When a neutral Mo monovacancy ($\mathrm{V_{Mo}}$) in CuMoO$_4$ (#63) (36 atoms per supercell, pure elements as reference) is calculated with r2SCAN, the formation enthalpy is 9.99 eV.
We ran HSEsol on a (100)-oriented film of Sc$_2$Ni$_6$Si (approximately 8 Å thick, indexed in the unit cell of the ordered structure) and found that its DOS within ~0.2 eV of E$_F$ is 0.436 states/eV per atom.
We ran HSE06 on a SrMg$_2$O$_3$(100) slab (#71) (6.7 Å thin film) and found that its VBM depth below vacuum is 5.35 eV.
We ran PBEsol on Cs2OsO2F4 (C2/m) and found that its incompressibility is 22 GPa.
We ran r2SCAN+rVV10 on a KFeMo$_2$O$_8$(10$\bar{1}$0) slab (#164) (4.9 Å thin film) (remark: doubtful: it includes the strain energy of another functional's geometry) and found that its E$_{surf}$ is 2.01 J/m2.
We ran r2SCAN on Au substituting for Mo in β-MoB (Cmcm) (12.5% Au) and found that its DOS within ~0.4 eV of E$_F$ is 0.408 states/eV per atom.
We ran r2SCAN on neutral antisite Pd on the Ca sublattice ($\mathrm{Pd_{Ca}}$) in CaYRhPd (#216) (32-atom supercell) and found that its DOS within ~0.4 eV of E$_F$ is 0.444 states/eV per atom.
We ran PBEsol on a neutral Sc vacancy (next to 4 Ga and 4 Zn) in Sc3Zn2Ga (P4/mmm) (24-atom cell, from the pure elements) and found that its formation enthalpy is 2.14 eV.